Q: What does B3LYP-D4/C-PCM give for the wet-etch intermediate for aqueous cleavage of the Si-O bond in Si(CH$_{3}$)$_{2}$(OH)-OSiH$_{3}$, a cluster model of carbon-doped oxide low-k, by H$_{2}$F$_{3}$⁻ (3 further explicit waters, etchant at 1 mol/L, associative path; at this point: adduct)?
A: The Si–O_LG distance (LG: leaving group) is 1.846 Å, the Si–F distance to the incoming group is 1.819 Å and the angle between the newly bound group and the leaving group at the reaction center is 172 °.

Task: estimate the rev-vdW-DF2 result for CH$_{2}$CHCH$_{2}$-precovered (5.2 nm⁻²), Si-terminated NiSi$_{2}$(111) with adsorbed SiH$_{2}$I$_{2}$ (1.15 nm² cell) (remark: this method missed its lab check on clean surfaces; the surface itself rearranges; the layer has a lower arrangement that the search missed; the search may have missed a lower arrangement of the layer).
Answer: E$_{ad}$ (negative = bound) -0.53 eV and E$_{ads}$ − E$_{ads}$(clean surface), positive if weaker 0.01 eV

Task: estimate the r²SCAN result for N replacing C at the 90° Lomer dislocation in C [#227] (Burgers vector 1/2⟨110⟩, line along ⟨110⟩, glide plane (001), core structure: 5/7 ring, one defect per 10.1 Å of line) (remark: this method missed its lab check in Si; may be much too strong, as the cell's other dislocations add to the shear; the crystal between the cell's cores is strongly sheared).
Answer: E$_{b}$ to the dislocation (E$_{b}$ > 0 attractive), E$_{F}$ at midgap, q$_{core}$ = 0, q$_{bulk}$ = +1 1.96 eV, binding energy to the dislocation in charge state +1 (positive = attractive) 0.89 eV, binding energy to the dislocation in charge state 0 (positive = attractive) 2.57 eV and binding energy to the dislocation in charge state -1 (positive = attractive) 3.66 eV

Task: estimate the PBEsol result for the band of the symmetric C-H stretch of CH3 bonded to N (mixed with the C-H stretch of CH3 bonded to N; the lower in wavenumber of 2 such; 4 modes per cell) at the reacting site after the step N-H* + Hf(NMe2)4 → N-Hf(NMe2)3* + HNMe2 on amorphous Si$_{3}$N$_{4}$ with 4.3 NH$_{2}$/nm² and 4.3 NH/nm² (1.2 nm² cell) (remark: not checked against measurements; one small patch, and a learned potential made the glass; the product may have lower forms).
Answer: infrared intensity per cell for polarization perpendicular to the surface 150 km/mol

Task: estimate the r²SCAN ΔSCF on r²SCAN+rVV10 geometries result for a C atom (in CH3; bonded to 3 H, and to Si of the surface) of reacted AlMe2Cl (split into CH3AlBrCl (with Br from the slab, with no bond to the surface) and CH3 (on Si)) on silicon (100) surface in the 2×1 reconstruction with one bromine atom bonded to each dimer atom (coverage 0.85 per nm²) (remark: not checked against measurements; other products may be lower).
Answer: C 1s CLS (reference: C bonded to 3 H and Al in AlMe2Cl gas) -1.28 eV, ΔE$_{IS}$(C 1s) vs. C bonded to 3 H and Al in gaseous AlMe2Cl 0.80 eV and final-state effect on the carbon 1s binding-energy shift relative to carbon bonded to 3 H and Al in gas-phase dimethylaluminium chloride -2.08 eV

Task: estimate the RPBE//r²SCAN+rVV10 result for the removal of one surface atom as SiBr(g) on 4H-SiC(0001), with one H on each top Si atom, after replacing 1.0 H per nm² by Br (0.98 nm² cell) (remark: not checked against measurements; an upper bound; on the hexagonally stacked one of this polytype's two terraces).
Answer: E$_{removal}$ (easiest site found, any ligands from the surface) 8.07 eV

Task: estimate the r²SCAN+rVV10//rev-vdW-DF2 result for CH2C(OH)CHCO adsorbed on Rh(100) (remark: the same calculation in rev-vdW-DF2 missed its lab check on binding energies).
Answer: ΔG$_{ads}$ (harmonic approximation, 200 °C, 10 Pa) -2.52 eV, ΔG$_{ads}$ (harmonic approximation, 300 °C, 10 Pa) -2.20 eV and ΔG$_{ads}$ (harmonic approximation, 400 °C, 10 Pa) -1.88 eV

Task: estimate the RPBE//rev-vdW-DF2 result for the reaction WOCl4* → WOCl3* + Cl* on Si-terminated tetragonal WSi2(112) precovered with 5.6 I per nm² (1.24 nm² cell) (remark: the layer has a lower arrangement that the search missed; the barrier may be too high, as the path starts above the reactants' lowest state; the saddle has no imaginary mode on a rigid slab; the surface itself rearranges; the layer rearranges into a higher form than its reference, and a lower one may exist; may include a further rebuilding of the surface; any barrier to entering the layer is left out).
Answer: E$_{TS}$ − E(gas-phase reactant) 2.22 eV

Task: estimate the rev-vdW-DF2 result for CH$_{3}$OH* → CH$_{3}$O* + H* on Ir(111) with 2.5 Me-amd per nm² (1.61 nm² cell, Me-amd: N,N'-dimethylacetamidinate) (remark: this method missed its lab check on clean surfaces' barriers; any barrier to entering the layer is left out).
Answer: E$_{TS}$ − E(gas-phase reactant) -0.03 eV

Task: estimate the RPBE on r²SCAN geometries result for Ga migration by the vacancy mechanism in Ru2Al3 [I4/mmm] (on Al's site, paired with a vacancy of Al) (remark: not checked against measurements).
Answer: vacancy–solute binding energy, positive for attraction 0.06 eV

Q: What does optB88-vdW//rev-vdW-DF2 give for adsorbed SiH$_{3}$N(CH$_{3}$)$_{2}$ splitting into adsorbed N(CH$_{3}$)$_{2}$ and adsorbed SiH$_{3}$ on the Si-terminated (10$\bar{1}$2) facet of TaSi$_{2}$, precovered with 7.9 CH$_{3}$ nm⁻² (1.53 nm² cell) (remark: the same calculation in rev-vdW-DF2 missed its lab check on clean surfaces' barriers; the surface itself rearranges; an adsorbed state may be short-lived; it may split as it lands; the layer has a lower arrangement that the search missed; the saddle has no imaginary mode on a rigid slab; the layer rearranges into a higher form than its reference, and a lower one may exist)?
A: The reaction barrier measured from the adsorbed reactant is 1.60 eV.

Task: estimate the r²SCAN+rVV10 result for Pd on Bi's site in rhombohedral Bi2Te3 [R-3m] (remark: this charge state isn't settled).
Answer: nearest-neighbour Pd–Te distance, charge state +1 2.73 Å, off-centre displacement of the Pd atom at charge +1 0.34 Å, nearest-neighbour Pd–Te distance, charge state -1 2.68 Å and off-centre displacement of the Pd atom at charge -1 0.27 Å

Task: estimate the transition-state theory with Eckart tunneling on PBE0-D3(BJ)//ωB97X-D3(BJ) result for the gas-phase oxidative addition TaHCp2 + CH3OH → TaH2(CH3O)Cp2 (remark: the same calculation in ωB97M-V missed its lab check on rates; needs a change of spin, so may be far slower; may be far slower at low pressure; a path in another spin may be far faster; strong spin-orbit coupling is left out).
Answer: common logarithm of the limiting high-pressure second-order rate constant in cm³/(molecule·s) at 100 °C via the singlet pathway -15.5, common logarithm of the limiting high-pressure second-order rate constant in cm³/(molecule·s) at 200 °C via the singlet pathway -15.5, common logarithm of the limiting high-pressure second-order rate constant in cm³/(molecule·s) at 300 °C via the singlet pathway -15.4 and common logarithm of the limiting high-pressure second-order rate constant in cm³/(molecule·s) at 400 °C via the singlet pathway -15.3

Q: What does harmonic transition-state theory on rev-vdW-DF2 give for the reaction Mo((CH3)3CN)2Cl2* → Mo((CH3)3CN)Cl2* + (CH3)3CN* on Mo(110) precovered with 2.3 (CH3)3CN per nm² (1.75 nm² cell) (remark: this method missed its lab check on clean surfaces' barriers; the barrier may be too high, as the path starts above the reactants' lowest state; may be too fast, as any rise to the separated fragments isn't counted)?
A: The log10 γ (reaction probability per gas-phase collision with the surface, no blocking by the layer, 300 °C) is 0.0.

Q: What does PBEsol ΔSCF on HSE06 geometries give for a Si atom (bonded to 2 H at 1.48 to 1.49 Å, 1 O at 1.64 Å and 1 Ge at 2.39 Å; bonded to the added H; 0.1 Å into the amorphous SiO2 from the Si0.75Ge0.25/SiO2 interface at the channel's lower face) at interstitial H (charge +1; 1.4 Å into the amorphous SiO2 from the Si0.75Ge0.25/SiO2 interface at the channel's lower face) in a stack of HfO$_{2}$/SiO$_{2}$ on s-Si$_{0.75}$Ge$_{0.25}$(001) (pseudomorphic to Si) (remark: atoms' shifts narrowly missed their lab check; one small model of the interface; the alloy is an ordered stand-in; not converged with the cell's size; the frozen core made Si's shifts 12% too large in test molecules)?
A: The Si 2p core-level shift relative to the same atom in the defect-free structure is 0.14 eV, the Si 2p initial-state shift referenced to the same atom without the defect is 0.15 eV and the final-state (screening) contribution to the Si 2p binding energy shift relative to the same atom in the defect-free structure is -0.01 eV.

Q: What does LAK with a full core hole on r²SCAN geometries give for an O atom (neighbours Zn at 1.92 Å (which has 4 O), In at 2.10 Å (6 O), In at 2.15 Å (6 O), In at 2.25 Å (6 O)) in a-InGaZnO (In:Ga:Zn = 2:1:3) (defect-free, quenched sample 1, rearranged to a lower form, 1 eV broadening, energy scale calibrated to ZnO's measured peak) (remark: not checked against measurements; a learned potential made the glass)?
A: The O K-edge XAS peak cross-section (1st of 2 peaks) is 1.06 Mb and the σ$_{abs}$ at O K-edge peak 2 of 2 is 0.70 Mb.

Task: estimate the transition-state theory on r²SCAN+rVV10 with PBEsol's prefactor result for a single Fe adatom at a B step (with a triangular microfacet) of Pt(111) (remark: this method missed its lab check on barriers; the slab's magnetism may be an artefact; the prefactor is assumed, and may be tenfold off).
Answer: push-out rate per path for descending the step at 25 °C 680000 s⁻¹, push-out rate per path for descending the step at 100 °C 1.5e+07 s⁻¹, push-out rate per path for descending the step at 250 °C 5.1e+08 s⁻¹ and push-out rate per path for descending the step at 400 °C 3.6e+09 s⁻¹

Task: estimate the r²SCAN+rVV10 on r²SCAN geometries result for an Rh atom added to borophosphosilicate glass (3 B : 2 P : 14 Si) (charge +1, Fermi level at mid-gap, mean over cells' lowest sites) (remark: not checked against measurements; the glass is a bond-switching model).
Answer: insertion energy relative to bulk Rh 3.01 eV and solution energy relative to a free rhodium atom -2.78 eV

Q: What does HSE06 on r²SCAN geometries give for MgZnO$_{2}$, Pmc2₁ phase, with 12.5% of Zn replaced by In (2.6 × 10^21 cm^-3) (ordered alloy, periodic array of neutral dopants, at the undoped r2SCAN lattice, no spin-orbit coupling) (remark: this method missed its lab check)?
A: The increase in the optical gap ΔE$_{g}$,opt (undoped host, rigid bands, equal electron density) is 1.617 eV, the optical mass m$_{opt}$ of the unperturbed host bands filled to the same electron concentration is 0.575 m_0 and the unscreened free-carrier plasma energy from rigid filling of the undoped host's conduction bands to the same electron concentration is 2.52 eV.

Task: estimate the RPBE ΔSCF on r²SCAN+rVV10 geometries result for a Cl atom (bonded to W, and to Al of the surface; one of 4 alike) of intact adsorbed WCl5 on bare Al(111) slab (coverage 0.91 per nm²) (remark: not checked against measurements; may be in another magnetic state).
Answer: Cl 2p3/2 binding energy shift relative to Cl bonded to H in gas-phase HCl (work function of the adsorbate-free surface added) -4.93 eV

Q: What does r²SCAN with a full core hole give for an O atom (neighbours Zn at 1.92 Å (which has 3 O), Zn at 1.93 Å (4 O), Zn at 1.97 Å (4 O), Zn at 2.13 Å (5 O); 3.31 Å from the defect) at an O vacancy (charge +2; the missing O was bonded to 1 In and 3 Zn; nearest metals Zn at 2.3 Å, In at 2.4 Å, Zn at 2.8 Å, Zn at 2.9 Å and Zn at 3.0 Å) in amorphous oxide of In and Zn in the atomic ratio 1:2 (remark: such values missed their lab check; a learned potential made the glass)?
A: The shift in the O K-edge absorption threshold with respect to the same atom without the defect is -0.60 eV and the O K-edge XANES centroid shift (same atom, with defect minus without) is -0.17 eV.

Q: What does r²SCAN+rVV10 give for cubic (B1) Al$_{0.67}$Sc$_{0.33}$N with 2.08% cation-site Hf and 2.08% anion-site C substitution (stress-free, one quasi-random Al31Sc16HfCN47 cell)?
A: The effective coordination of Al atoms is 5.8, the d$_{mean}$(Al), bond length is 2.073 Å, the effective coordination of Sc atoms is 5.9, the d$_{mean}$(Sc), bond length is 2.166 Å, the effective coordination of Hf atoms is 5.9 and the d$_{mean}$(Hf), bond length is 2.156 Å.

Task: estimate the r²SCAN+rVV10 on rescaled r²SCAN geometries result for a P$_{\mathrm{i}}$ center in CoSi$_{2}$ [#225] (most stable site, P takes a site of Co and pushes that atom out, P next to 1 Co and 8 Si, host Co displaced off the lattice sites, P taken from PH3 with release of H2) (remark: not checked against measurements).
Answer: energy of solution ΔE$_{sol}$ (ZPE not included) 0.98 eV and heat of solution with the ZPE correction calculated in r2SCAN 0.80 eV

Task: estimate the rev-vdW-DF2 result for the reaction iPr-amd* → CH3CH(CH3)NC(CH3)NC(CH3)CH3* + H* on Al-terminated NiAl(100) (iPr-amd: N,N'-diisopropylacetamidinate) (remark: this method missed its lab check).
Answer: reaction barrier measured from the adsorbed reactant 0.63 eV